Computed values

r2SCAN, quasi-harmonic to first order predicts that Be$_2$GeO$_4$ (space group #62) has a mean linear thermal expansion coefficient at 300 K from r2SCAN of 4.7 ppm/K, a r²SCAN mean coefficient of linear thermal expansion (CLTE) between 300 and 1000 K of 7.3 ppm/K, an average Grüneisen parameter at 300 K (r2SCAN) of 0.62 and an α$_V$ B$_T$ (300 K, r²SCAN) of 1.66 MPa/K.

r2SCAN, quasi-harmonic to first order gives MnCu (space group P4/nmm) a mean linear thermal expansion coefficient at 300 K from r2SCAN of 15.0 ppm/K, a r²SCAN mean coefficient of linear thermal expansion (CLTE) between 300 and 1000 K of 15.8 ppm/K, an average Grüneisen parameter at 300 K (r2SCAN) of 1.65 and an α$_V$ B$_T$ (300 K, r²SCAN) of 4.99 MPa/K.

r2SCAN, quasi-harmonic to first order gives Sc$_3$Se$_2$S$_2$ (space group #12) a mean linear thermal expansion coefficient at 300 K from r2SCAN of 11.8 ppm/K, a r²SCAN mean coefficient of linear thermal expansion (CLTE) between 300 and 1000 K of 12.7 ppm/K, an average Grüneisen parameter at 300 K (r2SCAN) of 1.27 and an α$_V$ B$_T$ (300 K, r²SCAN) of 2.29 MPa/K.

r2SCAN, quasi-harmonic to first order predicts that vanadium monoxide (space group #59) has a mean linear thermal expansion coefficient at 300 K from r2SCAN of 8.1 ppm/K, a r²SCAN mean coefficient of linear thermal expansion (CLTE) between 300 and 1000 K of 9.8 ppm/K, an average Grüneisen parameter at 300 K (r2SCAN) of 1.31 and an α$_V$ B$_T$ (300 K, r²SCAN) of 4.38 MPa/K.

r2SCAN, quasi-harmonic to first order gives zinc rhodium oxide spinel a mean linear thermal expansion coefficient at 300 K from r2SCAN of 5.2 ppm/K, a r²SCAN mean coefficient of linear thermal expansion (CLTE) between 300 and 1000 K of 6.6 ppm/K, an average Grüneisen parameter at 300 K (r2SCAN) of 1.09 and an α$_V$ B$_T$ (300 K, r²SCAN) of 3.03 MPa/K.

r2SCAN+rVV10, quasi-harmonic to first order predicts that InAlO$_3$ (space group #194) has a mean linear thermal expansion coefficient at 300 K from r2SCAN of 5.0 ppm/K, a r²SCAN mean coefficient of linear thermal expansion (CLTE) between 300 and 1000 K of 6.7 ppm/K, an average Grüneisen parameter at 300 K (r2SCAN) of 1.13 and an α$_V$ B$_T$ (300 K, r²SCAN) of 3.11 MPa/K.

r2SCAN, quasi-harmonic to first order gives Mg$_6$ZnBe$_5$Si$_6$O$_{24}$ (space group #1) a mean linear thermal expansion coefficient at 300 K from r2SCAN of 2.2 ppm/K, an average Grüneisen parameter at 300 K (r2SCAN) of 0.38 and an α$_V$ B$_T$ (300 K, r²SCAN) of 0.91 MPa/K.

r2SCAN, quasi-harmonic to first order predicts that NiZr(BO3)2 (space group R-3) has a mean linear thermal expansion coefficient at 300 K from r2SCAN of 5.7 ppm/K, a r²SCAN mean coefficient of linear thermal expansion (CLTE) between 300 and 1000 K of 7.1 ppm/K, an average Grüneisen parameter at 300 K (r2SCAN) of 1.03 and an α$_V$ B$_T$ (300 K, r²SCAN) of 2.77 MPa/K.

r2SCAN, quasi-harmonic to first order predicts that calcium orthoborate (space group #167) has a mean linear thermal expansion coefficient at 300 K from r2SCAN of 16.0 ppm/K, a r²SCAN mean coefficient of linear thermal expansion (CLTE) between 300 and 1000 K of 17.6 ppm/K, an average Grüneisen parameter at 300 K (r2SCAN) of 1.64 and an α$_V$ B$_T$ (300 K, r²SCAN) of 3.96 MPa/K.

r2SCAN, quasi-harmonic to first order gives Cs$_2$NaFeF$_6$ (space group #225) a mean linear thermal expansion coefficient at 300 K from r2SCAN of 30.5 ppm/K, an average Grüneisen parameter at 300 K (r2SCAN) of 1.65 and an α$_V$ B$_T$ (300 K, r²SCAN) of 3.69 MPa/K.

r2SCAN, quasi-harmonic to first order predicts that FeAl$_3$N$_4$ (space group #186) has a mean linear thermal expansion coefficient at 300 K from r2SCAN of 3.0 ppm/K, a r²SCAN mean coefficient of linear thermal expansion (CLTE) between 300 and 1000 K of 4.8 ppm/K, an average Grüneisen parameter at 300 K (r2SCAN) of 0.73 and an α$_V$ B$_T$ (300 K, r²SCAN) of 1.79 MPa/K.

r2SCAN, quasi-harmonic to first order predicts that terbium niobate (space group #141) has a mean linear thermal expansion coefficient at 300 K from r2SCAN of 3.2 ppm/K, a r²SCAN mean coefficient of linear thermal expansion (CLTE) between 300 and 1000 K of 4.1 ppm/K, an average Grüneisen parameter at 300 K (r2SCAN) of 0.60, an α$_V$ B$_T$ (300 K, r²SCAN) of 1.32 MPa/K, a r2SCAN lattice thermal expansion coefficient (1/a)(da/dT) at 300 K of -0.9 ppm/K and a r2SCAN lattice thermal expansion coefficient (1/b)(db/dT) at 300 K of -0.9 ppm/K.

r2SCAN, quasi-harmonic to first order gives zincblende manganese selenide a mean linear thermal expansion coefficient at 300 K from r2SCAN of 3.1 ppm/K, a r²SCAN mean coefficient of linear thermal expansion (CLTE) between 300 and 1000 K of 3.6 ppm/K, an average Grüneisen parameter at 300 K (r2SCAN) of 0.30 and an α$_V$ B$_T$ (300 K, r²SCAN) of 0.47 MPa/K.

r2SCAN, quasi-harmonic to first order gives V$_3$Cr$_3$GeSi (space group #206) a mean linear thermal expansion coefficient at 300 K from r2SCAN of 7.2 ppm/K, a r²SCAN mean coefficient of linear thermal expansion (CLTE) between 300 and 1000 K of 8.1 ppm/K, an average Grüneisen parameter at 300 K (r2SCAN) of 1.64 and an α$_V$ B$_T$ (300 K, r²SCAN) of 4.92 MPa/K.

r2SCAN, quasi-harmonic to first order predicts that V6SiC3 (space group P21/m) has a mean linear thermal expansion coefficient at 300 K from r2SCAN of 6.0 ppm/K, a r²SCAN mean coefficient of linear thermal expansion (CLTE) between 300 and 1000 K of 7.3 ppm/K, an average Grüneisen parameter at 300 K (r2SCAN) of 1.44 and an α$_V$ B$_T$ (300 K, r²SCAN) of 4.24 MPa/K.

r2SCAN, quasi-harmonic to first order predicts that MnCrN$_2$ (space group #123) has a mean linear thermal expansion coefficient at 300 K from r2SCAN of 6.8 ppm/K, a r²SCAN mean coefficient of linear thermal expansion (CLTE) between 300 and 1000 K of 8.2 ppm/K, an average Grüneisen parameter at 300 K (r2SCAN) of 1.38 and an α$_V$ B$_T$ (300 K, r²SCAN) of 4.90 MPa/K.

r2SCAN, quasi-harmonic to first order gives sodium azide (space group #58) a mean linear thermal expansion coefficient at 300 K from r2SCAN of 37.0 ppm/K, an average Grüneisen parameter at 300 K (r2SCAN) of 1.33 and an α$_V$ B$_T$ (300 K, r²SCAN) of 2.79 MPa/K.

r2SCAN, quasi-harmonic to first order predicts that Ru9Pd7As48 (space group R-3) has a mean linear thermal expansion coefficient at 300 K from r2SCAN of 7.6 ppm/K, a r²SCAN mean coefficient of linear thermal expansion (CLTE) between 300 and 1000 K of 8.1 ppm/K, an average Grüneisen parameter at 300 K (r2SCAN) of 1.38 and an α$_V$ B$_T$ (300 K, r²SCAN) of 2.72 MPa/K.

r2SCAN, quasi-harmonic to first order predicts that MnIr$_2$Se$_4$ (space group #227) has a mean linear thermal expansion coefficient at 300 K from r2SCAN of 6.2 ppm/K, a r²SCAN mean coefficient of linear thermal expansion (CLTE) between 300 and 1000 K of 6.6 ppm/K, an average Grüneisen parameter at 300 K (r2SCAN) of 0.95 and an α$_V$ B$_T$ (300 K, r²SCAN) of 1.74 MPa/K.

r2SCAN, quasi-harmonic to first order predicts that Co$_2$VSb (space group #225) has a mean linear thermal expansion coefficient at 300 K from r2SCAN of 10.3 ppm/K, a r²SCAN mean coefficient of linear thermal expansion (CLTE) between 300 and 1000 K of 11.0 ppm/K, an average Grüneisen parameter at 300 K (r2SCAN) of 1.96 and an α$_V$ B$_T$ (300 K, r²SCAN) of 5.70 MPa/K.

In experiments on CdTe (F-43m), the linear thermal expansion coefficient is 4.9 10⁻⁶/K (zincblende, average) and the Grüneisen parameter is -0.85 (limit T to 0 K, from thermal data). r2SCAN+rVV10, quasi-harmonic to first order predicts that zinc-blende CdTe (space group F-43m) has a mean linear thermal expansion coefficient at 300 K from r2SCAN of 4.4 ppm/K, a r²SCAN mean coefficient of linear thermal expansion (CLTE) between 300 and 1000 K of 4.6 ppm/K, an average Grüneisen parameter at 300 K (r2SCAN) of 0.47 and an α$_V$ B$_T$ (300 K, r²SCAN) of 0.55 MPa/K.

r2SCAN, quasi-harmonic to first order gives Ge3N4 (space group P-43m) a mean linear thermal expansion coefficient at 300 K from r2SCAN of 2.9 ppm/K, a r²SCAN mean coefficient of linear thermal expansion (CLTE) between 300 and 1000 K of 4.5 ppm/K, an average Grüneisen parameter at 300 K (r2SCAN) of 0.64 and an α$_V$ B$_T$ (300 K, r²SCAN) of 1.49 MPa/K.

r2SCAN, quasi-harmonic to first order predicts that NaLi$_4$F$_5$ (space group #166) has a mean linear thermal expansion coefficient at 300 K from r2SCAN of 37.2 ppm/K, an average Grüneisen parameter at 300 K (r2SCAN) of 1.86 and an α$_V$ B$_T$ (300 K, r²SCAN) of 7.22 MPa/K.

r2SCAN, quasi-harmonic to first order predicts that AlBS$_3$ (space group #173) has a mean linear thermal expansion coefficient at 300 K from r2SCAN of 6.0 ppm/K, a r²SCAN mean coefficient of linear thermal expansion (CLTE) between 300 and 1000 K of 7.1 ppm/K, an average Grüneisen parameter at 300 K (r2SCAN) of 0.26 and an α$_V$ B$_T$ (300 K, r²SCAN) of 0.33 MPa/K.